At the r²SCAN shifted to the HSE06 gap+SOC level, Pb2(CN2)Cl2 (C2/m, No. 12) shows a RI (long-wavelength limit) of 2.26, an electronic part of the relative permittivity (εel) of 5.13, an index of refraction n for 589 nm light of 2.40, an optical birefringence (λ → ∞) of 0.450, a birefringence at 589 nm of 0.540 and a constringence of 12. At the DFT (r2SCAN) level, Sc2RhSi (Amm2, No. 38) shows an electronic DOS at the Fermi energy of 0.66 per eV per atom. According to r²SCAN shifted to the HSE06 gap, Rb3DyTa2O8 (P-3m1, No. 164) has a RI (long-wavelength limit) of 1.75, an electronic part of the relative permittivity (εel) of 3.07, an index of refraction n for 589 nm light of 1.78, an optical birefringence (λ → ∞) of 0.052, a birefringence at 589 nm of 0.055 and a constringence of 45. According to r²SCAN+rVV10, Cs2CrSe3 (Cmcm, No. 63) has a number of 5p electrons per cesium atom in filled states of 6.0, a centroid of the occupied Cs 5p PDOS (EF = 0) of -8.79 eV, a number of 3d electrons per chromium atom in filled states of 4.8, a centroid of the occupied Cr 3d PDOS (EF = 0) of -2.40 eV, a number of 4p electrons per selenium atom in filled states of 4.8 and a centroid of the occupied Se 4p PDOS (EF = 0) of -2.32 eV. According to r²SCAN+SOC, Ca3Ir(CN)3 (P63/m) has a r2SCAN band gap with spin-orbit coupling of 0.95 eV. At the DFT (r2SCAN) level, Zr8Al2C3N3 (P-3m1, No. 164) shows a Zr 4d projected DOS at the Fermi level (states/eV per Zr atom) of 0.45, an Al 3p projected DOS at the Fermi level (states/eV per Al atom) of 0.18, a C 2p projected DOS at the Fermi level (states/eV per C atom) of 0.046 and a N 2p projected DOS at the Fermi level (states/eV per N atom) of 0.056. According to r²SCAN+rVV10, Y8Sn3AsTe4 (R-3m) has a bare plasma frequency ωpl of 2.67 eV, a √⟨v_F²⟩ of 6.30 ×10⁵ m/s, a resistivity–mean free path product (ρλ) of 44.3 ×10⁻¹⁶ Ω m², a lowest free-carrier plasma energy of 2.62 eV, a ħω_p (max) of 2.69 eV and a resistivity–mean free path product along the best axis of 43.4 ×10⁻¹⁶ Ω m². According to r²SCAN+U, jacobsite (manganese ferrite) has a mean net atomic charge of Mn from Bader analysis of 1.53 e, a mean net atomic charge of Fe from Bader analysis of 1.89 e and a mean net atomic charge of O from Bader analysis of -1.33 e. According to DFT (r2SCAN), Sr3Pt3Al2 (Pnma, No. 62) has an average volume per atom of 24.3 Å3/atom. According to DFT (r2SCAN), K5(CN2)3 (Im-3m) has a ρ of 2.08 g/cc. According to DFT (r2SCAN), Na6O(AsO4)Cl (F-43m) has an average volume per atom of 16.5 Å3/atom. At the DFT (r2SCAN) level, La2Ni4GaSi3 (P-4m2, No. 115) (remark: metallic, and in good metals electrons carry most of the heat) shows a ratio of bulk to shear moduli (K/G) of 2.44, a longitudinal sound velocity vL of 5.37 km s⁻¹, a transverse acoustic velocity of 2.77 km s⁻¹, a Debye velocity of 3.10 km s⁻¹, a Debye temperature θD of 363 K and a minimum lattice thermal conductivity κ_min of 0.94 W/(m·K). At the hybrid DFT (HSE06) level, AuAlS2 (Cc, No. 9) shows a computed band gap Eg of 2.10 eV. At the DFT (r2SCAN) level, BaPd2SnAs (I4/mmm, No. 139) shows a number of 5p electrons per tin atom in filled states of 2.8, a centroid of the occupied Sn 5p PDOS (EF = 0) of -2.96 eV, a number of 4s electrons per arsenic atom in filled states of 1.7, a centroid of the occupied As 4s PDOS (EF = 0) of -11.06 eV, a number of 4p electrons per arsenic atom in filled states of 3.9 and a centroid of the occupied As 4p PDOS (EF = 0) of -3.23 eV. At the DFT (r2SCAN) level, CaMg3In2 (C2/m) shows an average volume per atom of 25.1 Å3/atom. At the r²SCAN+rVV10 shifted to the HSE06 gap level, chalcopyrite lithium indium telluride shows a computed offset of the absorption onset above the band gap of 0.08 eV, an energy at which direct absorption first reaches 10 per micrometre of 2.85 eV, an α_dir(589 nm) of 0.00 per μm and a theoretical maximum power conversion efficiency of a 0.5 μm thick solar cell from direct absorption of 14.5 %.